| formula | symmetry | system | theory | remark | defect formation energy [eV] |
|---|---|---|---|---|---|
| Cu4La4O4SSe3 | P4mm | neutral Cu vacancy, supercell size: 32 atoms, reference: pure elements | LDA | doubtful: it includes the strain energy of another functional's geometry | 0.3 |
| niobium molybdenum nitride NbMoN | P4/nmm | neutral Mo vacancy, supercell size: 24 atoms, reference: pure elements | PBEsol | - | 3.5 |
| gallium aluminum arsenide GaAl3As4 | P3m1 | neutral As vacancy (site 4 of 8), supercell size: 64 atoms, reference: pure elements | r2SCAN+D3(BJ)-ATM | doubtful: it includes the strain energy of another functional's geometry | 4.3 |
| Nb5TaAs3P3 | Imm2 | neutral Nb vacancy (site 2 of 5), supercell size: 48 atoms, reference: pure elements | PET-OMat-S (machine-learned potential) | - | 3.3 |
| lead tin sulfide PbSn2S3 | P-1 | neutral Sn-on-Pb antisite defect, supercell size: 36 atoms, reference: pure elements | LDA | doubtful: it includes the strain energy of another functional's geometry | 0.0 |
| Sn3Ge3Si4 | Cm | neutral Ge self-interstitial, supercell size: 30 atoms, reference: pure elements | r²SCAN | - | 3.5 |
| Tl2SeI4 | I4/mmm | neutral I vacancy, supercell size: 28 atoms, reference: pure elements | r2SCAN+rVV10 | doubtful: it includes the strain energy of another functional's geometry | 1.8 |
| SnRhIrLaP | P4/nmm | neutral La vacancy, supercell size: 30 atoms, reference: pure elements | vdW-DF-cx | doubtful: it includes the strain energy of another functional's geometry | 5.3 |
| Y2Pt3CuGa4 | P-4m2 | neutral Y interstitial, 30-atom cell, from the pure elements | r²SCAN | - | 1.5 |
| Re2Mo3S7Te3 | Cm | neutral S-on-Mo antisite defect (next to 6 S), supercell size: 30 atoms, reference: pure elements | r²SCAN | doubtful: it includes the strain energy of another functional's geometry | 6.0 |
| Hf3TiIr12 intermetallic | P4/mmm | neutral Hf vacancy (site 1 of 2), supercell size: 32 atoms, reference: pure elements | SevenNet-0 (machine-learned potential) | - | 5.6 |
| titanium tantalum carbide Ti5TaC5 | P-1 | neutral Ta-on-Ti antisite defect (site 2 of 3), supercell size: 33 atoms, reference: pure elements | SevenNet-0 (machine-learned potential) | - | 0.4 |
| scandium iron carbide Sc3FeC3 | Cmcm | neutral Fe vacancy, supercell size: 28 atoms, reference: pure elements | r²SCAN | doubtful: it includes the strain energy of another functional's geometry | 4.3 |
| Ca4CuGa intermetallic | I422 | neutral Ga vacancy, supercell size: 24 atoms, reference: pure elements | HSE06 | doubtful: it includes the strain energy of another functional's geometry | 1.0 |
| potassium silver zirconium fluoride KAgZrF6 | P312 | neutral H interstitial defect, supercell size: 27 atoms, reference: pure elements | r2SCAN+rVV10 | doubtful: it includes the strain energy of another functional's geometry | 1.1 |
| MgIn2Ga9 intermetallic | P4/mmm | neutral Ga vacancy (site 1 of 4), supercell size: 24 atoms, reference: pure elements | r²SCAN | doubtful: it relaxed to a cell whose proportions differ from the given one's by over 8% | 0.1 |
| Sc3AsTe3 | P2_1/m | neutral Sc vacancy (next to 1 As and 5 Te), supercell size: 28 atoms, reference: pure elements | PBEsol | - | 4.9 |
| InZr4SiC2 | P-6m2 | neutral In vacancy, supercell size: 32 atoms, reference: pure elements | SG4 | doubtful: it includes the strain energy of another functional's geometry | 3.0 |
| Zn3CdS3Se | Cm | neutral O interstitial defect, supercell size: 32 atoms, reference: pure elements | r²SCAN | - | 0.2 |
| GeSi4O10 | F222 | neutral O vacancy (site 3 of 3), supercell size: 30 atoms, reference: pure elements | r2SCAN+rVV10 | doubtful: it includes the strain energy of another functional's geometry | 5.9 |
| Ge2BiGaTe5 | R3m | neutral Bi self-interstitial, supercell size: 36 atoms, reference: pure elements | LDA | doubtful: it includes the strain energy of another functional's geometry | -0.4 |
| AuCu | Pmma | neutral Cu vacancy, 32-atom cell, Cu-rich | r²SCAN | - | 0.5 |
| barium zinc aluminum germanide BaZn2AlGe | I4mm | neutral Zn vacancy, supercell size: 25 atoms, reference: pure elements | BEEF-vdW | doubtful: it includes the strain energy of another functional's geometry | 1.1 |
| Fe2ZnAl intermetallic | P4/mmm | neutral Zn-on-Al antisite defect, supercell size: 32 atoms, reference: pure elements | PET-OMat-S (machine-learned potential) | - | 0.6 |